Compound, Space group, Theory, Coefficient of direct absorption for 589 nm light [per μm], η_max of an ideal 0.5 μm thick solar cell (direct transitions only) [%]
lithium zirconium ruthenium antimonide LiZrRuSb, F-43m, r2SCAN shifted to the HSE06 gap, 0.00, 9.8
CaSnB12, Fm-3m, r2SCAN shifted to the HSE06 gap, 0.029, 3.4
strontium chromium titanium oxide SrCr3Ti4O12, Im-3, r2SCAN+U shifted to the HSE06 gap, 1.8, 17.2
Na3SbTe3, P2_13, r2SCAN+rVV10 shifted to the HSE06 gap, 0.00, 19.7
cubic cesium cadmium tribromide, -, r2SCAN+rVV10 shifted to the HSE06 gap, 0.00, 9.9
dysprosium nickel antimonide DyNiSb, F-43m, r2SCAN shifted to the HSE06 gap, 46, 4.5
manganese scandium sulfide MnSc2S4, Fd-3m, r2SCAN shifted to the HSE06 gap, 0.00, 8.5
intermetallic TaFeRuGa, F-43m, r2SCAN shifted to the HSE06 gap, 12, 23.1
Cs2ThAt6, Fm-3m, r2SCAN shifted to the HSE06 gap + SOC, 0.00, 7.5
Ca6Ge2NF, Fm-3m, r2SCAN shifted to the HSE06 gap, 28, 23.2
half-Heusler CoZrAs, -, r2SCAN shifted to the HSE06 gap, 0.00, 6.4
Fr2AgBiBr6, Fm-3m, r2SCAN shifted to the HSE06 gap + SOC, 0.00, 9.5
Ba2MgIrO6, Fm-3m, r2SCAN shifted to the HSE06 gap, 0.91, 17.9
NbK6As3O, P2_13, r2SCAN+rVV10 shifted to the HSE06 gap, 15, 21.0
TaPtAl, F-43m, r2SCAN shifted to the HSE06 gap, 25, 33.0
zinc beryllium chromium sulfide ZnBeCr4S8, F-43m, r2SCAN shifted to the HSE06 gap, 0.00, 11.5
ruthenium zirconium germanide Ru2ZrGe, Fm-3m, r2SCAN shifted to the HSE06 gap, 35, 20.3
TiFeIrAl, F-43m, r2SCAN shifted to the HSE06 gap, 13, 25.3
lithium silver hafnium sulfide LiAg3HfS4, P-43m, r2SCAN shifted to the HSE06 gap, 0.00, 4.6
strontium gallium osmium oxide Sr2GaOsO6, Fm-3m, r2SCAN shifted to the HSE06 gap, 0.00, 5.9
cesium hexachloropalladate, Fm-3m, r2SCAN+rVV10 shifted to the HSE06 gap, 0.00, 5.2
MgBa2PoO6, Fm-3m, r2SCAN shifted to the HSE06 gap, 0.00, 9.6
intermetallic MgTiIrGa, F-43m, r2SCAN shifted to the HSE06 gap, 17, 24.4
titanium manganese ruthenium antimonide TiMnRuSb, F-43m, r2SCAN shifted to the HSE06 gap, 4.3, 11.6